Simulation summary

tetragonal ordered Al$_{0.375}$In$_{0.25}$Ga$_{0.375}$N (space group P-4, No. 81) was studied in PBE+D3(BJ) (remark: doubtful: it includes the strain energy of another functional's geometry), where its energy of mixing from In5Ga3N8 and Al5Ga3N8 in the P-4 structure equals 31.69 meV/atom.
Within PW91, the point defect $\mathrm{Si_{Al}}$ (site 2 of 2) in trigonal Al$_{2}$InAs$_{3}$ (space group P3m1, No. 156) (1 of 8 replaced) (remark: doubtful) is found to have a net spin moment of the cell of 0.491 μB and a largest spin moment on one atom of 0.067 μB.
a (001)-oriented rock-salt PbTe surface (space group Fm-3m, No. 225) (19.3 Å slab) was studied in PBE, where its calculated smallest direct gap equals 0.962 eV. When bulk PbTe (rocksalt, Fm-3m) is measured, the smallest direct gap is 0.32 eV (300 K).
A two-dimensional crystal of hexagonal GaSe (space group P-6m2, No. 187) (number of layers: 1) was studied in LDA, where its electron affinity equals 4.2 eV. When GaSe (phase not stated) is measured, the electron affinity is 3.35 eV.